Computed values

Crystal & Symmetry & System & Functional & Remark & Result \\
\hline
zircon-type ZrSiO$_{4}$ & - & boron substituting for silicon, 1 in 8 & DFT-PBEsol & - & total magnetic moment per cell 1 μB; maximum atom-resolved spin moment 0.159 μB \\
tetragonal Co$_{8}$Pd & #139 & ruthenium substituting for cobalt (next to 10 Co and 2 Pd), 1 in 24 & DFT-PBEsol & doubtful & total magnetic moment per cell 39.47 μB \\
Na2NiVF7 & Imma & neutral V-on-Ni antisite, 44-atom cell & DFT-r2SCAN & not the ground state; doubtful: two programs disagree under PBEsol & total magnetic moment per cell 17 μB \\
SrYCuSeTe2 & Cmcm & Ni substituting for Cu, 1 in 6 & r²SCAN+rVV10 & - & total magnetic moment per cell 1 μB; maximum atom-resolved spin moment 0.881 μB \\
cubic In$_{2}$Si$_{2}$O$_{7}$ & #227 & arsenic substituting for oxygen (4-fold site), 1 in 28 & DFT-HSE06 & - & total magnetic moment per cell 1 μB; maximum atom-resolved spin moment 0.221 μB \\
monoclinic In$_{2}$GaAlP$_{4}$ & #6 & germanium substituting for phosphorus (site 3 of 8), 1 in 16 & DFT-PBEsol & doubtful & total magnetic moment per cell 0.341 μB; maximum atom-resolved spin moment 0.068 μB \\
orthorhombic RbAgO$_{2}$ & #47 & fluorine substituting for oxygen, 1 in 16 & DFT-PBEsol & - & total magnetic moment per cell 1 μB; maximum atom-resolved spin moment 0.175 μB \\
hexagonal ordered MoS$_{0.5}$Te$_{1.5}$ & #187 & neutral sulfur interstitial, 48-atom cell & DFT (LDA) & - & total magnetic moment per cell 0.000 μB; maximum atom-resolved spin moment 0.000 μB \\
monoclinic Ag$_{2}$SiS$_{3}$ & #14 & antimony substituting for sulfur (site 3 of 3), 1 in 12 & vdW-DF2 & - & total magnetic moment per cell 0.982 μB; maximum atom-resolved spin moment 0.169 μB \\
rhombohedral Tl$_{3}$TeO$_{3}$F$_{3}$ & #146 & zinc substituting for thallium (next to 3 F and 3 O), 1 in 9 & DFT (LDA) & doubtful: the moment doesn't fit the electron count, so bands are partly filled on this k-mesh & total magnetic moment per cell 0.880 μB; maximum atom-resolved spin moment 0.174 μB \\
zinc-blende AlP & F-43m & Se substituting for Al, 1 in 27 & DFT-PBEsol & doubtful & total magnetic moment per cell 0.238 μB; maximum atom-resolved spin moment 0.033 μB \\
CdHg2S2Se & C2 & Sb substituting for Se, 1 in 4 & rVV10 & doubtful & total magnetic moment per cell 0.108 μB; maximum atom-resolved spin moment 0.030 μB \\
orthorhombic ordered In$_{0.75}$Ga$_{0.25}$P & #24 & neutral phosphorus antisite on the indium site (site 2 of 3), 32-atom cell & HSEsol & doubtful & total magnetic moment per cell 0.000 μB \\
CdHg2SeO6 & P-1 & N substituting for O (site 1 of 6), 1 in 24 & DFT-PBEsol & - & total magnetic moment per cell 1 μB; maximum atom-resolved spin moment 0.472 μB \\
orthorhombic ordered ZnS$_{0.75}$Se$_{0.25}$ & #26 & boron substituting for zinc (site 2 of 4), 1 in 16 & vdW-DF2 & doubtful: the moment doesn't fit the electron count, so bands are partly filled on this k-mesh & total magnetic moment per cell 0.636 μB; maximum atom-resolved spin moment 0.097 μB \\
monoclinic GeS$_{2}$ & #7 & bromine substituting for sulfur (site 7 of 12), 1 in 24 & DFT-r2SCAN & doubtful & total magnetic moment per cell 1 μB \\
beta-Ga$_{2}$Se$_{3}$ & #9 & mercury substituting for gallium (site 2 of 2), 1 in 20 & DFT-PBEsol & doubtful & total magnetic moment per cell 0.240 μB; maximum atom-resolved spin moment 0.055 μB \\
powellite (CaMoO$_{4}$) & - & cobalt substituting for calcium, 25% Co & mTASK & - & total magnetic moment per cell 2.995 μB; maximum atom-resolved spin moment 2.803 μB \\
trigonal Ba$_{3}$Hf$_{2}$MnO$_{9}$ & #164 & neutral interstitial hydrogen, 30-atom cell & r²SCAN+rVV10 & - & total magnetic moment per cell 7 μB; maximum atom-resolved spin moment 3.377 μB \\
m-ZrO$_{2}$ & - & ruthenium substituting for zirconium, 12.5% Ru & DFT-r2SCAN & - & total magnetic moment per cell 2 μB; maximum atom-resolved spin moment 1.249 μB \\
trigonal TaMoSe$_{2}$Te$_{2}$ & #156 & neutral missing molybdenum atom (next to 6 Te), 36-atom cell & SCAN+rVV10 & doubtful & total magnetic moment per cell 4.58 μB; maximum atom-resolved spin moment 0.547 μB \\
K2RuBr6 & C2/m & neutral H interstitial, 36-atom cell & MS-B86bl & - & total magnetic moment per cell 7 μB; maximum atom-resolved spin moment 1.481 μB \\
NiV2O6 & Amm2 & Sn substituting for V (7-fold site), 1 in 8 & MS-PBEl & doubtful: the moment doesn't fit the electron count, so bands are partly filled on this k-mesh & total magnetic moment per cell 7.221 μB; maximum atom-resolved spin moment 1.623 μB \\
monoclinic Ti$_{3}$Si$_{5}$C$_{8}$ & #6 & boron substituting for silicon (site 4 of 5), 1 in 10 & DFT-r2SCAN & - & total magnetic moment per cell 1 μB; maximum atom-resolved spin moment 0.423 μB \\